Q: What does HSE give for Cs2ZrI6 in Fm-3m (on the lattice of Cs2UI6)?
A: The computed bandgap is 2.72 eV.

Task: estimate the LDA result for W₃CrTa₄N₄ in I4mm, no. 107 (+3% (001) biaxial strain, out-of-plane dimension fixed).
Answer: computed bandgap 0.00 eV

Task: estimate the DD-RSH-CAM result for Sc₂S₂Te in Immm, no. 71.
Answer: computed bandgap 1.77 eV

Task: estimate the r²SCAN result for D024 Pt₃Ti in P6₃/mmc, no. 194 (-1% equibiaxial strain in (0001)).
Answer: computed bandgap 0.00 eV

Q: What does GGA-PBEsol give for a sheet of TaSSe (+1% uniaxial strain along a shortest lattice vector)?
A: The computed bandgap is 0.00 eV.

Q: What does GLLB-SC give for K2NiF4-type Ca₂SiO₄ (at 4 GPa)?
A: The computed bandgap is 8.02 eV.

Q: What does HSE give for Ag₂SiS₂Se in Imm2, no. 44?
A: The computed bandgap is 1.37 eV.

Q: What does sX-LDA give for B-Ta₂O₅?
A: The computed bandgap is 4.26 eV.
In experiments on Ta2O5 (phase not stated), the band gap is 3.9 eV.